## thermal ALD of RuAl on Al-terminated RuAl(100) from Ru(Me-amd)2(CO)2, then Al(CH3CH(CH2)CH3)3, doses: 10 Pa for 2 s then 100 Pa for 10 s, with 5 s purges, Me-amd: N,N'-dimethylacetamidinate
a mean-field microkinetic model on r²SCAN+rVV10//rev-vdW-DF2 (worse than guessing on published processes) results
remark: this model missed its lab check; depends on steps whose barriers are unknown; growth from the precursor alone may be false; the precursor already loosens a ligand as it lands; the model has no sink for the precursor's carbon, so any that stays limits growth; the cycles deposit an excess of the co-reactant's metal, with solid Al2O3 favoured; the co-reactant alone keeps depositing its own metal
net Al GPC at 200 °C: 150 atoms/nm²
net Ru GPC at 200 °C: 0.00 atoms/nm²
net Al GPC at 300 °C: 10000 atoms/nm²
net Ru GPC at 300 °C: 0.00 atoms/nm²

## thermal CoAl ALD (starting surface: Al/Co-terminated CoAl(110), dose order: Co(acac)2, Al(CH$_3$)$_3$, H$_2$), doses: 10 Pa for 2 s then 100 Pa for 10 s then 100 Pa for 10 s, with 5 s purges, acac: acetylacetonate
a mean-field microkinetic model on optB88-vdW//rev-vdW-DF2 (worse than guessing on published processes) results
remark: this model missed its lab check; the model has no sink for the precursor's carbon, so any that stays limits growth; no growth of CoAl, with solid Al2O3 favoured; that may be false, as this functional puts deposition too far uphill; not yet steady
net Al GPC at 300 °C: 0.31 atoms/nm²
net Co GPC at 300 °C: 0.055 atoms/nm²

## thermal ALD of Al3Sc on Al/Sc-terminated Al3Sc(111) from ScCp2Cl, then Al(CH3)2Cl, then H2, doses: 10 Pa for 2 s then 100 Pa for 10 s then 100 Pa for 10 s, with 5 s purges
a mean-field microkinetic model on RPBE//rev-vdW-DF2 (worse than guessing on published processes) results
remark: this model missed its lab check; the model has no sink for the precursor's carbon, so any that stays limits growth; saturation is unsure, as dense layers rebuild the surface; etching, with solid C favoured; that may be false, as this functional puts deposition too far uphill; the amount may depend on the film's assumed reach; etching may be this functional's error
net Al GPC at 300 °C: -11 atoms/nm²
net Sc GPC at 300 °C: -3.8 atoms/nm²
net Al GPC at 400 °C: -11 atoms/nm²
net Sc GPC at 400 °C: -3.8 atoms/nm²

## thermal NiAl ALD (substrate: Al/Ni-terminated NiAl(110), pulse sequence: Ni(CH$_2$CHCH$_2$)$_2$, Al(N(CH$_3$)$_2$)3, H$_2$), doses: 10 Pa for 2 s then 100 Pa for 10 s then 100 Pa for 10 s, with 5 s purges
a mean-field microkinetic model on optB88-vdW//rev-vdW-DF2 (worse than guessing on published processes) results
remark: this model missed its lab check; growth from the precursor alone may be false; the model has no sink for the precursor's carbon, so any that stays limits growth; no growth of NiAl, with solid AlN favoured; that may be false, as this functional puts deposition too far uphill; not yet steady
net Al GPC at 100 °C: 0.015 atoms/nm²
net Ni GPC at 100 °C: 0.00 atoms/nm²

## Ti(CH$_3$)Cl$_3$/purge/Al(C$_2$H$_5$)$_3$/purge thermal ALD cycle for TiAl on γ-TiAl(110) (Al-terminated), doses: 10 Pa for 2 s then 100 Pa for 10 s, with 5 s purges
a mean-field microkinetic model on rev-vdW-DF2 (worse than guessing on published processes) results
remark: this model missed its lab check; growth from the precursor alone may be false; the model has no sink for the precursor's carbon, so any that stays limits growth; saturation is unsure, as dense layers rebuild the surface; self-limited growth, with solid TiC favoured; the amount may depend on the film's assumed reach; the precursor alone deposits more if its residues can form a compound
net Al GPC at 300 °C: 13 atoms/nm²
net Ti GPC at 300 °C: 11 atoms/nm²

## thermal RhAl ALD (starting surface: Al/Rh-terminated RhAl(110), dose order: Rh(acac)3, Al(CH$_3$)$_2$Cl, H$_2$), doses: 10 Pa for 2 s then 100 Pa for 10 s then 100 Pa for 10 s, with 5 s purges, acac: acetylacetonate
a mean-field microkinetic model on rev-vdW-DF2 (worse than guessing on published processes) results
remark: this model missed its lab check; the model has no sink for the precursor's carbon, so any that stays limits growth; no growth of RhAl, with solid Al2O3 favoured; that may be false, as this functional puts deposition too far uphill; not yet steady
net Al GPC at 200 °C: 0.15 atoms/nm²
net Rh GPC at 200 °C: 0.00 atoms/nm²
net Al GPC at 300 °C: 0.14 atoms/nm²
net Rh GPC at 300 °C: 0.041 atoms/nm²

## thermal ALD of Al3Ti on Al-terminated Al3Ti(110) from Ti(N(CH3)2)2Cl2, then Al(CH3)3, doses: 10 Pa for 2 s then 100 Pa for 10 s, with 5 s purges
a mean-field microkinetic model on RPBE//rev-vdW-DF2 (worse than guessing on published processes) results
remark: this model missed its lab check; growth from the precursor alone may be false; the model has no sink for the precursor's carbon, so any that stays limits growth; saturation is unsure, as dense layers rebuild the surface; no growth of Al3Ti, with solid C favoured; that may be false, as this functional puts deposition too far uphill; the co-reactant alone keeps depositing its own metal; not yet steady
net Al GPC at 300 °C: 0.32 atoms/nm²
net Ti GPC at 300 °C: 0.00 atoms/nm²

## thermal ALD of CuAl2 on Al-terminated θ-CuAl2(001) from Cu(P(CH3)3)(acac), then Al(CH3)2Cl, then H2, doses: 10 Pa for 2 s then 100 Pa for 10 s then 100 Pa for 10 s, with 5 s purges, acac: acetylacetonate
a mean-field microkinetic model on r²SCAN+rVV10//rev-vdW-DF2 (worse than guessing on published processes) results
remark: this model missed its lab check; the precursor already loosens a ligand as it lands; the model has no sink for the precursor's carbon, so any that stays limits growth; saturation is unsure, as dense layers rebuild the surface; no growth of CuAl2, with solid Al2O3 favoured; that may be false, as this functional puts deposition too far uphill; the co-reactant alone keeps depositing its own metal; not yet steady
net Al GPC at 300 °C: 1.1 atoms/nm²
net Cu GPC at 300 °C: 0.051 atoms/nm²

## thermally activated (plasma-free) ALD of Al$_3$Ta on Al$_3$Ta(110) with Al termination, exposures in the order Ta(CH$_3$)$_3$Cl$_2$, Al(CH$_3$)$_2$Cl, H$_2$, doses: 10 Pa for 2 s then 100 Pa for 10 s then 100 Pa for 10 s, with 5 s purges
a mean-field microkinetic model on optB88-vdW//rev-vdW-DF2 (worse than guessing on published processes) results
remark: this model missed its lab check; growth from the precursor alone may be false; the model has no sink for the precursor's carbon, so any that stays limits growth; saturation is unsure, as dense layers rebuild the surface; no growth of Al3Ta, with solid C favoured; that may be false, as this functional puts deposition too far uphill; not yet steady
net Al GPC at 300 °C: 0.13 atoms/nm²
net Ta GPC at 300 °C: 0.00 atoms/nm²

## thermal ALD of IrAl on Al/Ir-terminated IrAl(110) from Ir(acac)(CO)2, then Al(CH3)3, doses: 10 Pa for 2 s then 100 Pa for 10 s, with 5 s purges, acac: acetylacetonate
a mean-field microkinetic model on optB88-vdW//rev-vdW-DF2 (worse than guessing on published processes) results
remark: this model missed its lab check; growth from the precursor alone may be false; the model has no sink for the precursor's carbon, so any that stays limits growth; no growth of IrAl, with solid C favoured; that may be false, as this functional puts deposition too far uphill
net Al GPC at 200 °C: 0.00 atoms/nm²
net Ir GPC at 200 °C: 0.00 atoms/nm²
net Al GPC at 300 °C: 0.00 atoms/nm²
net Ir GPC at 300 °C: 0.00 atoms/nm²